| compound | space group | case | theory | remark | result | experiment |
|---|---|---|---|---|---|---|
| tetragonal Ir5Pt (110) | P4/mmm | 7.7 Å thick film | DFT (PBEsol) | - | surface energy 3.15 J/m2 | - |
| stannite CCdTS | I-42m | - | HSE12s | doubtful | calculated widest gap near the Fermi level 1.308 eV | band gap = 1.37 eV |
| hexagonal LaPdGa (10-10) | P-62m | 18.6 Å thick film | r2SCAN meta-GGA | - | density of states within about 0.2 eV of the Fermi level 0.654 states/eV per atom | - |
| orthorhombic strontium trisulfide (100) | Aea2 | 13.5 Å thick film | r2SCAN meta-GGA | - | ionization energy 4.64 eV | - |
| Sc2ZnO4 | Fd-3m | - | DFT (PBEsol) | - | energy of formation -2.98 eV/atom | - |
| Ta6GaSb | Pm-3 | Mo substituting for Ta, 1 in 24 | HSE06 hybrid DFT | doubtful: it includes the strain energy of another functional's geometry | substitution energy -0.17 eV | - |
| tetragonal Zr4CoGa (110) | P4/mcc | 9.2 Å thick film | r2SCAN meta-GGA | - | surface energy 1.77 J/m2 | - |
| monoclinic TaNb2MoW2 | C2/m | - | MS-B86bl | doubtful: it includes the strain energy of another functional's geometry | energy of mixing from TaNb2Mo3 and TaNb2W3 in the P2/m structure -2.338 meV/atom | - |
| WIr | - | (110) slab, roughly 8 angstroms thick | r2SCAN meta-GGA | - | work function 4.53 eV | - |
| Mg8ScPt6 | R-3 | (10-11) surface, 12.3 Å film | rVV10 | - | density of states within about 0.2 eV of the Fermi level 0.409 states/eV per atom | - |
| PtCu6 | R-3 | - | HSE12s | - | density of states within about 0.4 eV of the Fermi level 0.217 states/eV per atom | - |
| orthorhombic strontium zinc oxide (100) | Pnma | 5.8 Å thick film | HSE03 | - | ionization energy 5.88 eV | - |
| tetragonal CuIn2PSe2 (100) | I-4m2 | 10.3 Å thick film | DFT-LDA | - | ionization energy 4.78 eV | - |
| hexagonal Hf3RhCo2Al3 (10-10) | P-62m | 5.9 Å thick film | r²SCAN+rVV10 | - | surface energy 2.65 J/m2 | - |
| AuCuZn2 | Pmmn | (100) surface, 4.4 Å film | HSE06 hybrid DFT | doubtful | density of states within about 0.2 eV of the Fermi level 0.269 states/eV per atom | - |
| orthorhombic Mg3Cd4ZnO8 | Pmm2 | V_O[0] (next to 1 Cd and 5 Mg), periodic cell with 32 atoms | r2SCAN meta-GGA | - | mean outward shift of the defect site's first shell of neighbours -0.005 Å; largest shift of a host atom 0.713 Å | - |
| triclinic Li2TlMnBr6 | P-1 | - | PET-OMat-S (machine-learned potential) | - | shear modulus (Hill average) 6.09 GPa; Young's modulus (Hill average) 15.79 GPa; Poisson's ratio (Hill average) 0.297; longitudinal speed of sound in a polycrystal 2.286 km/s; transverse speed of sound in a polycrystal 1.228 km/s; elastic Debye temperature 130.0 K | - |
| triclinic CaHf5Al2N2 | P1 | pair in the close arrangement | DFT (PBEsol) | - | density of states within about 0.4 eV of the Fermi level 0.555 states/eV per atom; interaction energy of the pair (negative for attraction) -0.035 eV | - |
| TiMo5Al2 | P-4m2 | Zn substituting for Al, 25% Zn | vdW-DF3-opt2 | - | density of states within about 0.4 eV of the Fermi level 0.796 states/eV per atom | - |
| monoclinic Mg2Zn4S5Se | Cm | Cu_i[0], 36-atom host supercell, chemical potentials taken from the elemental phases | r²SCAN+D3(BJ)-ATM | - | defect formation energy 3.11 eV | - |
| ZrV2B2 | I4/mmm | - | DFT (PBEsol) | - | bulk modulus 223 GPa | - |
| tetragonal tantalum phosphide | I41md | Bi_P, 1/18 substitution | HSE06 hybrid DFT | - | calculated gap between filled and empty levels 0.000 eV | - |
| tetragonal CaAl2Se4 (100) | I422 | 3.7 Å thick film | GW (G₀W₀@r²SCAN) | - | calculated smallest direct gap 5.626 eV | - |
| orthorhombic In6P5As | Pmm2 | Ru_In (site 4 of 4), 1/12 substitution | r²SCAN+D3(BJ)-ATM | doubtful: it includes the strain energy of another functional's geometry | substitution energy 1.78 eV | - |